{"compound": "hexagonal SrPd2Al", "space_group": "P63/mmc, hexagonal", "method": "r2SCAN", "D_calc [g/cc]": 6.182, "average nearest-neighbour interatomic distance [Å]": 2.740, "a [Å]": 4.341, "length of lattice vector c [Å]": 10.78, "mean distance between the strontium site and the 14 closest atoms [Å]": 3.453}